Calculations on a Ga atom (bonded to 5 O; to 4 O without the defect; 2.46 Å from the defect) at interstitial H (charge -1; as a hydroxyl; nearest metals Zn at 2.4 Å, Ga at 2.4 Å, Ga at 2.5 Å, Ga at 2.6 Å and In at 2.7 Å) in amorphous InGaZnO4 of low density (5.53 g/cm³) with HSE06 on r2SCAN geometries (remark: such values missed their lab check; a learned potential made the glass; metals trap two of the electrons, and in HSE06 such forms are almost never as stable as charge +1; includes a lasting rearrangement of the glass) yield a quadrupole coupling C_Q of ⁷¹Ga of 15.5 MHz.
With PBE0-D3(BJ)//ωB97X-D3(BJ), we obtain for the ionizing electron–IrO2(OH) collision in the gas phase that yields the IrO2 cation, a neutral OH fragment and 2 free electrons (remark: not checked against measurements) a thermochemical threshold energy at 0 K of 14.11 eV.
Calculations on cation–anion codoped Pca2₁ ZrO2 (Ga on 6.25% of cation sites, F on 3.12% of anion sites) (σ = 0, single SQS configuration, Zr30Ga2O62F2) with r2SCAN+rVV10 yield a mean Born effective charge of Ga of 3.53 e, a mean Born effective charge of Zr of 5.34 e, a mean Born effective charge of O of -2.65 e and a mean Born effective charge of F of -1.58 e.
With HSE06 on r2SCAN+rVV10 geometries, we obtain for zinc blende Ga0.75Sc0.25N doped with 12.5% Y on the cation sites (σ = 0, single SQS configuration, Ga30Sc12Y6N48) (remark: this method missed its lab check) a computed band gap (counting any defect levels) of 3.36 eV.